DFT results

According to DFT (PBEsol), SrCo2Ge2(101) surface in I4/mmm, tetragonal (3.7 Å thick) has a vacuum work function of 4.63 eV.

According to DFT (PBE), B2 ZrRu(110) surface (4.6 Å thick) has a vacuum work function of 4.14 eV.

At the WC level, Sb4SeTe5(010) surface in C2/m, monoclinic (6.3 Å thick) shows a vacuum work function of 4.83 eV.

At the DFT (PBEsol) level, a (110)-cut slab of Ni2ZnGa (thickness ~8 Å, In replacing the outermost Ga atoms) shows a vacuum work function of 4.49 eV.